r²SCAN run on Ca2MgTe3 (P-3m1) (remark: without LO-TO splitting) finished: highest Γ-point phonon frequency = 245 1/cm
PBEsol run on Ti3MgC (Pm-3m) (remark: without LO-TO splitting) finished: highest Γ-point phonon frequency = 654 1/cm
PBEsol run on Ga2AlAsSb2 (I-4m2), -3% strain along [110], no Poisson relaxation (remark: without LO-TO splitting) finished: highest Γ-point phonon frequency = 289 1/cm
PET-MAD-S 1.6 (machine-learned potential) run on Y2AgF8 (C2/m) (remark: without LO-TO splitting) finished: highest Γ-point phonon frequency = 485 1/cm
r²SCAN run on AgCuCdSiTe4 (I-4), (110) biaxial strain, ε∥ = +2%, ε⊥ = 0 (remark: without LO-TO splitting) finished: highest Γ-point phonon frequency = 330 1/cm
PET-OMat-S (machine-learned potential) run on ScZn5 (F-43m), using the ScCu5 cell parameters (remark: without LO-TO splitting) finished: highest Γ-point phonon frequency = 383 1/cm
PBEsol run on Ba4SnSiSe8 (Pm), using the Ba4SnSiS8 cell parameters (remark: without LO-TO splitting) finished: highest Γ-point phonon frequency = 440 1/cm
PET-OMAD-S (machine-learned potential) run on Sn3Ge2C (I-4m2), ε_[001] = +2%, uniaxial (remark: without LO-TO splitting) finished: highest Γ-point phonon frequency = 458 1/cm
PBEsol run on PdNiCuIn (I-4m2) (remark: without LO-TO splitting) finished: highest Γ-point phonon frequency = 227 1/cm
r²SCAN run on hcp Pb (P63/mmc), started as hcp (remark: without LO-TO splitting) finished: highest Γ-point phonon frequency = 57 1/cm
rVV10 run on GeSbTe3 (R3m), -0.8% uniaxial strain along [1-100] (remark: without LO-TO splitting) finished: highest Γ-point phonon frequency = 172 1/cm
PET-OMAD-S (machine-learned potential) run on ordered Ge0.2Si0.8C (I-4m2) (remark: without LO-TO splitting) finished: highest Γ-point phonon frequency = 894 1/cm
r²SCAN run on SrCaLa4In2N2 (I4/mmm), ε_[110] = +2.4%, uniaxial (remark: without LO-TO splitting) finished: highest Γ-point phonon frequency = 384 1/cm
PBEsol run on B3AlN2As2 (Cm) (remark: without LO-TO splitting) finished: highest Γ-point phonon frequency = 884 1/cm
HSE06 run on manganese fluorotitanate (Fm-3m) (remark: without LO-TO splitting) finished: highest Γ-point phonon frequency = 663 1/cm
LDA run on Ca2SnGeSe4 (P2/m), -2.25% biaxial strain in the (001) plane (remark: without LO-TO splitting) finished: highest Γ-point phonon frequency = 241 1/cm
SOGGA11 run on Na2AcBiSe4 (P2/m) (remark: without LO-TO splitting) finished: highest Γ-point phonon frequency = 206 1/cm
rVV10 run on CdI2-type VI2 (P-3m1), -1.5% uniaxial strain along [1-100] (remark: without LO-TO splitting) finished: highest Γ-point phonon frequency = 191 1/cm
SevenNet-0 (machine-learned potential) run on La3SnO (Pm-3m), (001) biaxial strain, ε∥ = +1.6%, ε⊥ = 0 (remark: without LO-TO splitting) finished: highest Γ-point phonon frequency = 153 1/cm
HISS run on titanium nickelide (P4/nmm) (remark: without LO-TO splitting) finished: highest Γ-point phonon frequency = 265 1/cm
PBEsol run on NbRuRhCu (Pmmm), using the NbRuNiCu cell parameters (remark: without LO-TO splitting) finished: highest Γ-point phonon frequency = 268 1/cm
PBEsol run on BeNaAgSiSe4 (I-4), -1.6% uniaxial strain along [110] (remark: without LO-TO splitting) finished: highest Γ-point phonon frequency = 503 1/cm
LDA run on ZnN (F-43m) (remark: without LO-TO splitting) finished: highest Γ-point phonon frequency = 444 1/cm
PBEsol run on CsCdTlCl6 (P312) (remark: without LO-TO splitting) finished: highest Γ-point phonon frequency = 242 1/cm